Calculations on ordered Mg0.75Zn0.25Se in Cm, No. 8 with HSEsol yield a theoretical band gap of 3.07 eV.
With r2SCANh, we obtain for LiNiO2 in C2/m, No. 12 a largest atomic moment of 0.86 μB, a magnetisation of 0.00 T and a lead of parallel spins over the best other order of -6 meV per magnetic atom.
Calculations on NaO4Ru2 in P-1, No. 2 with r2SCAN+rVV10 yield a largest atomic moment of 0.97 μB, a magnetisation of 0.00 T and a lead of parallel spins over the best other order of -3 meV per magnetic atom.
With DFT (r2SCAN), we obtain for Fe2NiO6V in Pc, No. 7 a density of 5.35 g/cm³, an energy above competing phases of 57 meV/atom and a cohesive energy of 5.41 eV/atom.
Calculations on Co2FePd in I-4, No. 82 with DFT (r2SCAN) yield a density of 9.45 g/cm³, a cohesive energy of 4.53 eV/atom and a states at Fermi level of 0.693 per eV per atom.
Calculations on BHSc in R-3m, No. 166 with DFT-PBE yield a shear modulus of 122 GPa and a Young's modulus of 285 GPa.
With DD-r2SCANH with spin-orbit coupling, we obtain for Li2MgHfO4 in I-4m2 a theoretical band gap of 6.64 eV.
With r2SCAN+rVV10, we obtain for Ni3Sb4Zr3 in I-43d, No. 220 a bulk modulus of 133 GPa.